Q: What does r²SCAN+rVV10 give for K4Cd4W3MoTe8Cl12 in R3?
A: The D_calc is 5.10 g cm⁻³, the energy relative to competing phases is 64 meV per atom and the cohesive energy is 3.48 eV/atom.

Task: estimate the r²SCAN+D4 result for trigonal Cd2Te3I2Br2 in P-3m1.
Answer: D_calc 5.58 g cm⁻³ and energy relative to competing phases 47 meV per atom

Task: estimate the r²SCAN result for KBa3Ti2Nb2O12 in P-4m2.
Answer: D_calc 5.89 g cm⁻³, energy relative to competing phases 2 meV per atom, cohesive energy 6.36 eV/atom and DOS at the Fermi level 0.20 per eV per atom

Q: What does r²SCAN+rVV10 give for Ga2SbAs in I-42d?
A: The D_calc is 5.51 g cm⁻³, the energy relative to competing phases is 17 meV per atom and the cohesive energy is 3.29 eV/atom.

Task: estimate the r²SCAN result for cubic tricopper arsenide (Cu3As) in I-43d.
Answer: D_calc 8.05 g cm⁻³, cohesive energy 3.63 eV/atom and DOS at the Fermi level 0.196 per eV per atom
In the lab, it shows a density of 8 g/cm³ (cubic).

Task: estimate the revTPSS result for tetragonal TaW3Cu in P4/nmm.
Answer: D_calc 17.38 g cm⁻³ and DOS at the Fermi level 0.44 per eV per atom

Q: What does r²SCAN+rVV10 give for tetragonal Sr8As5Br in I-4?
A: The D_calc is 4.54 g cm⁻³, the energy relative to competing phases is -22 meV per atom and the cohesive energy is 3.83 eV/atom.

Task: estimate the r²SCAN result for BaSbTe3 in P212121.
Answer: D_calc 5.78 g cm⁻³, energy relative to competing phases -16 meV per atom and cohesive energy 3.21 eV/atom

Task: estimate the r²SCAN+rVV10 result for monoclinic CdAs4 in P21/c.
Answer: D_calc 5.68 g cm⁻³, cohesive energy 2.79 eV/atom and DOS at the Fermi level 0.013 per eV per atom

Task: estimate the r²SCAN result for ScMo2C2H in Imm2.
Answer: D_calc 6.51 g cm⁻³, energy relative to competing phases 29 meV per atom, cohesive energy 5.87 eV/atom and DOS at the Fermi level 0.48 per eV per atom

Task: estimate the r²SCAN+U result for K5CaNi6O12 in P1.
Answer: D_calc 3.72 g cm⁻³ and energy relative to competing phases 54 meV per atom

Q: What does r²SCAN give for orthorhombic In2HfO5 in Pnma?
A: The D_calc is 7.91 g cm⁻³, the energy relative to competing phases is 109 meV per atom and the cohesive energy is 5.64 eV/atom.